Calculated properties

| Compound | Symmetry | Method | ΔE_coh (AFQMC − DFT) [eV atom⁻¹] |
|---|---|---|---|
| Mg4 P1 S4 Sc1 | I4/m, #87 | AFQMC on cohesion (against r²SCAN) | 0.00 |
| As1 B2 P1 | I-42d, #122 | AFQMC on cohesion (against r²SCAN) | -0.02 |
| C1 N2 O2 Y2 | Fmmm, #69 | AFQMC on cohesion (against r²SCAN) | 0.01 |
| Ba1 Ca1 O6 Zr2 | Imm2, #44 | AFQMC on cohesion (against r²SCAN) | 0.04 |
| Be4 Li1 P3 | R-3m, #166 | AFQMC on cohesion (against r²SCAN) | -0.05 |
| Ag2BiIO6 | R-3 | AFQMC on cohesion (against r²SCAN+rVV10) | -0.18 |
| RbAl(SeO4)2 | P-3 | AFQMC on cohesion (against r²SCAN) | 0.00 |
| Al5 N3 O3 | Pmm2, #25 | AFQMC on cohesion (against r²SCAN) | 0.01 |
| Hg1 K4 P2 | R-3m, #166 | AFQMC on cohesion (against r²SCAN+rVV10) | -0.11 |
| Cd2 Hg1 O3 | R-3m, #166 | AFQMC on cohesion (against r²SCAN) | -0.02 |
| B2 Be3 Si1 | I-42d, #122 | AFQMC on cohesion (against r²SCAN) | -0.23 |
| Be6 C4 Si1 | P-4m2, #115 | AFQMC on cohesion (against r²SCAN) | -0.16 |
| Be4SiO3N2 | Cmc21 | AFQMC on cohesion (against r²SCAN) | -0.07 |
| K1 Li1 O2 | P21/m, #11 | AFQMC on cohesion (against r²SCAN) | 0.01 |
| Ga1 Mg3 N3 | Cc, #9 | AFQMC on cohesion (against r²SCAN) | -0.01 |
| Bi1 Li1 Se2 | R-3m, #166 | AFQMC on cohesion (against r²SCAN+rVV10) | -0.03 |
| B1 Cu1 S1 Se1 | I212121, #24 | AFQMC on cohesion (against r²SCAN) | -0.01 |